At the r2SCAN level, CdHgSe2 (P4/mmm) (3 + 3 superlattice) shows a density of states within about 0.4 eV of the Fermi energy of 0.383 states/eV per atom.

According to r2SCAN, ordered Sn0.5Ge0.5Se0.5Te0.5 (#160) has a ΔEf of -0.2 eV per atom.